{"compound": "Ta3VO10", "space_group": "#38", "system": "+0.8% isotropic strain within the (001) plane", "method": "PET-OMAD-S (machine-learned potential)", "energy relative to the unstrained cell [meV/atom]": 1.113, "mean in-plane stress, positive in tension [GPa]": 1.363}
{"compound": "Fe3NiAsP", "space_group": "#26", "method": "PBE", "lattice constant a [Å]": 3.558, "lattice constant b [Å]": 6.746, "lattice constant c [Å]": 5.919}
{"compound": "wurtzite BP", "system": "+3% strain along [11-20], no Poisson relaxation", "method": "MACE-MPA-0 (machine-learned potential)", "energy relative to the unstrained cell [meV/atom]": 9.357, "uniaxial stress, positive in tension [GPa]": 8.247}
{"compound": "In5AlP6", "space_group": "#115", "system": "uniaxial strain ∥ [001]: -1.2%", "method": "MACE-MPA-0 (machine-learned potential)", "energy relative to the unstrained cell [meV/atom]": 0.593, "uniaxial stress, positive in tension [GPa]": -0.611}